{"compound": "ZrNbSb", "space_group": "Pnma", "method": "optB88-vdW", "DOS within ~0.4 eV of E_F [states/eV per atom]": 0.506}
{"compound": "InCu8", "space_group": "No. 139", "system": "(1 0 0) surface plane, 11.6 Å thick film", "method": "BEEF-vdW", "remark": "doubtful: it includes the strain energy of another functional's geometry", "surface energy γ [J m⁻²]": 1.4}
{"compound": "GaVHf", "system": "(100) thin film, approximately 9 Å thick, indexed in the ordered unit cell, with In on the outermost Ga sites", "method": "optB86b-vdW", "DOS within ~0.2 eV of E_F [states/eV per atom]": 1.054}
{"compound": "β-BiCsS2", "system": "(0 0 1) surface plane, 10.8 Å thick film", "method": "DFT (r2SCAN)", "electron affinity χ [eV]": 2.4}
{"compound": "Al4NiIr3Y2", "space_group": "No. 115", "system": "neutral Ni interstitial (Ni_i), calculated in a cell of 30 atoms", "method": "TASK", "DOS within ~0.4 eV of E_F [states/eV per atom]": 0.462}
{"compound": "NaLiTe", "space_group": "P4/nmm", "system": "(100) surface, 13.4 Å film", "method": "r2SCAN+rVV10", "electron affinity χ [eV]": 2.3}
{"compound": "Sr3Al3Ge2SbO14", "space_group": "P321", "system": "Na substituting for Sr, 1 in 6", "method": "hybrid DFT (HSE06)", "remark": "doubtful: it includes the strain energy of another functional's geometry", "substitution energy [eV]": 6.3}
{"compound": "GaCu2RhSc4", "space_group": "No. 166", "system": "(10-10) surface plane, 6.6 Å thick film", "method": "r2SCAN+D3(BJ)", "surface energy γ [J m⁻²]": 1.9}
{"compound": "ordered Ag2Te0.5Se2.5", "space_group": "No. 87", "method": "DFT (r2SCAN)", "a-axis lattice constant [angstrom]": 8.867, "cell length c [angstrom]": 5.556, "density [g cm⁻³]": 7.253, "average nearest-neighbor distance [angstrom]": 2.743, "smallest interatomic separation [angstrom]": 2.735}
{"compound": "BiLaO2Te", "space_group": "No. 107", "system": "Pb dopant on a Bi site (Pb_Bi), 1/5 substitution", "method": "hybrid DFT (HSE06)", "remark": "doubtful", "net spin magnetization integrated over the cell [Bohr magnetons]": 0.000, "largest local spin magnetic moment μ_spin [Bohr magnetons]": 0.000}
{"compound": "Mg4PbP2As2", "space_group": "P4/mmm", "system": "Si substituting for As (4-fold site), 1 in 8", "method": "DFT (PBEsol)", "DOS within ~0.4 eV of E_F [states/eV per atom]": 0.453}
{"compound": "Hf6CuAs2", "space_group": "P31m", "system": "neutral Hf vacancy (11-fold site), 27-atom cell, from the pure elements", "method": "DFT (r2SCAN)", "formation energy [eV]": 3.0}
{"compound": "Zr2HfN3", "space_group": "No. 187", "system": "neutral N vacancy defect (Vac_N) (site 3 of 3), vs. pure elements, 48 atoms/cell", "method": "PET-OMAD-S (machine-learned potential)", "formation energy [eV]": 3.4}
{"compound": "RbAgInCl6", "space_group": "C2", "system": "(100) surface, 6.9 Å film", "method": "r2SCAN+D3(BJ)-ATM", "DOS within ~0.2 eV of E_F [states/eV per atom]": 0.615}
{"compound": "cubic MnCsCl3", "system": "Bi dopant on a Mn site (Bi_Mn), 1/8 substitution", "method": "DFT (LDA)", "net spin magnetization integrated over the cell [Bohr magnetons]": 4, "largest local spin magnetic moment μ_spin [Bohr magnetons]": 4.477}
{"compound": "MgBaS2", "space_group": "No. 59", "method": "DFT (r2SCAN)", "computed energy band gap [eV]": 2.7}
{"compound": "beta-As2Te3", "space_group": "R-3m", "system": "sheet, 2 layers", "method": "MVS", "electron band mass [m0]": 0.12}
{"compound": "GaIn2Mg5", "space_group": "No. 139", "system": "(1 0 0) surface plane, 11.1 Å thick film", "method": "optB88-vdW", "remark": "doubtful: it includes the strain energy of another functional's geometry", "surface energy γ [J m⁻²]": 0.7}
{"compound": "PtAlO4", "space_group": "I41md", "system": "neutral Pt vacancy, 24-atom cell", "method": "HSE03+SOC", "DOS within ~0.4 eV of E_F [states/eV per atom]": 0.372}
{"compound": "GaIn2P2Sb", "space_group": "No. 8", "system": "Sn dopant on an In site (Sn_In) (next to 3 P and 1 Sb), 1/12 substitution", "method": "hybrid DFT (HSE06)", "computed largest E_g near the Fermi energy [eV]": 0.454, "computed energy gap between occupied and unoccupied states [eV]": 0.000}
{"compound": "Ga4Ca", "space_group": "No. 139", "system": "Na dopant on a Ca site (Na_Ca), 1/9 substitution", "method": "DFT (r2SCAN)", "substitution energy [eV]": 1.2}
{"compound": "V3Ti", "space_group": "No. 129", "system": "(1 0 0) surface plane, 4.5 Å thick film", "method": "DFT (PBEsol)", "DOS within ~0.2 eV of E_F [states/eV per atom]": 1.276}
{"compound": "BeGePAs", "space_group": "I212121", "system": "C substituting for P, 1 in 16", "method": "hybrid DFT (HSE06)", "computed largest E_g near the Fermi energy [eV]": 1.354, "computed energy gap between occupied and unoccupied states [eV]": 0.000}
{"compound": "Ir5Rh4Co", "space_group": "P4/mmm", "system": "(110) surface, 7.6 Å film", "method": "DFT (PBEsol)", "DOS within ~0.2 eV of E_F [states/eV per atom]": 1.632, "spin polarisation in the vicinity of the Fermi level [%]": -0.71, "largest local spin magnetic moment μ_spin [Bohr magnetons]": 1.518}